1. orthorhombic Cs$_2$MgSiS$_4$ (Fddd, #70): r2SCAN+rVV10 electron effective mass along the a axis 0.32 m0, effective electron mass in the b direction 0.35 m0, m$_e$*[001] 0.44 m0
2. orthorhombic Fr$_2$BeH$_4$ (Pnma, #62): DFT (r2SCAN) electron effective mass along the a axis 0.64 m0, effective electron mass in the b direction 0.66 m0, m$_e$*[001] 0.94 m0
3. monoclinic SrFe$_2$F$_6$ (C2/m, #12): r2SCAN+U m$_n$* at 17° to the bc-plane normal 0.53 m0, effective electron mass in the b direction 0.54 m0, electron m* at 17° relative to the c axis 0.57 m0
4. CsPmMgTe3 (P21/m): r2SCAN+rVV10 effective electron mass in the b direction 0.26 m0, conduction-band effective mass at 2° from the a axis 0.80 m0, electron effective mass at 2° from c* 5.4 m0
5. monoclinic Ba$_4$Bi$_3$SbO$_{12}$ (C2/m, #12): DFT (r2SCAN) conduction-band effective mass at 2° from the a axis 0.33 m0, electron effective mass at 2° from c* 0.62 m0, effective electron mass in the b direction 0.66 m0
6. Li2 Rb1 Sb2 Sc1 (P-3m1, #164): r2SCAN+rVV10 effective mass of conduction electrons within the a–b plane 0.77 m0, m$_e$*[001] 7.1 m0
7. Ba4PdTaO8 (Cmmm): DFT (r2SCAN) electron effective mass along the a axis 0.54 m0, m$_e$*[001] 0.54 m0
8. monoclinic GaVBr$_4$ (C2/m, #12): r2SCAN+U+rVV10 effective electron mass in the b direction 0.96 m0, electron effective mass along the a axis 1.6 m0
9. triclinic FeV$_4$O$_{12}$ (P1, #1): r2SCAN+U conduction-band effective mass at 6° from the a axis 35 m0
10. monoclinic PbH$_3$SBr$_3$ (Cm, #8): r2SCAN+rVV10 effective electron mass in the b direction 0.34 m0, electron effective mass along an axis tilted 19 degrees from [10$\bar{1}$] 1.9 m0, electron effective mass along an axis tilted 6 degrees from [101] 2.7 m0
11. monoclinic Na$_2$PbPaCl$_8$ (P2/m, #10): r2SCAN+rVV10 electron effective mass at 18° from c* 30 m0, effective electron mass in the b direction 35 m0
12. MnV4O12 (P1): r2SCAN+U electron effective mass along an axis tilted 4 degrees from [1$\bar{1}$0] 2.7 m0, electron effective mass along an axis tilted 8 degrees from [110] 9.1 m0, electron effective mass at 3° from c* 18 m0
13. double perovskite LiLa$_2$IrO$_6$: DFT (r2SCAN) electron m* at 14° relative to the c axis 3.1 m0, m$_n$* at 14° to the bc-plane normal 6.5 m0, effective electron mass in the b direction 17 m0
14. triclinic CoPaUS$_4$ (P$\bar{1}$, #2): DFT (r2SCAN) electron effective mass along an axis tilted 7 degrees from [110] 4.5 m0, electron effective mass along an axis tilted 15 degrees from [1$\bar{1}$0] 11 m0, electron m* at 14° relative to the c axis 14 m0
15. hexagonal GaSe (P$\bar{6}$m2, #187): r2SCAN+rVV10 effective mass of conduction electrons within the a–b plane 0.25 m0, m$_e$*[001] 0.33 m0; vs experiment: GaSe (phase not stated): electron mass = 0.17 m_e (in the basal plane, direct-gap conduction band minimum), electron mass = 0.3 m_e (along c, direct-gap conduction band minimum)
16. monoclinic LiRhP$_2$O$_7$ (P2$_1$, #4): DFT (r2SCAN) effective electron mass in the b direction 1.3 m0, electron m* at 13° relative to the c axis 1.5 m0, m$_n$* at 13° to the bc-plane normal 3.0 m0
17. monoclinic La$_3$Y$_{13}$O$_{24}$ (C2, #5): DFT (r2SCAN) conduction-band effective mass at 6° from the a axis 0.63 m0, m$_e$* perpendicular to that axis 0.69 m0
18. rhombohedral Na$_2$Mn$_2$Cl$_3$F$_3$ (R32, #155): r2SCAN+U effective mass of conduction electrons within the a–b plane 0.51 m0, m$_e$*[001] 0.43 m0
19. C16H16Cl2O2Sn (Cc): r2SCAN+rVV10 conduction-band effective mass at 10° from the a axis 44 m0, effective electron mass in the b direction 46 m0
20. otavite (CdCO$_3$) (R$\bar{3}$c, #167): DFT (r2SCAN) effective mass of conduction electrons within the a–b plane 0.45 m0, m$_e$*[001] 1.6 m0
21. monoclinic RbTlAgBr$_6$ (C2, #5): r2SCAN+rVV10 effective electron mass in the b direction 2.4 m0, electron effective mass at 2° from c* 8.8 m0, conduction-band effective mass at 2° from the a axis 24 m0
22. Al2SiTe6 (C2/c): r2SCAN+rVV10 m$_n$* at 7° to the bc-plane normal 0.55 m0, effective electron mass in the b direction 2.3 m0, electron m* at 7° relative to the c axis 4.2 m0
23. monoclinic Na$_5$V$_2$N$_5$ (C2/m, #12): DFT (r2SCAN) effective electron mass in the b direction 1.6 m0, electron m* at 5° relative to the c axis 7.3 m0, m$_n$* at 5° to the bc-plane normal 17 m0
24. monoclinic Rb$_2$AcScS$_4$ (P2/m, #10): r2SCAN+rVV10 effective electron mass in the b direction 0.54 m0, electron effective mass along an axis tilted 15 degrees from [101] 0.82 m0, electron effective mass along an axis tilted 9 degrees from [10$\bar{1}$] 1.3 m0